First-principles data

InGaAsBi in P-4m2, no. 115 (lattice fixed to that of InGaAsSb) was studied in r²SCAN, where its lowest zone-centre optic mode frequency (negative when imaginary) equals 23.71 cm-1.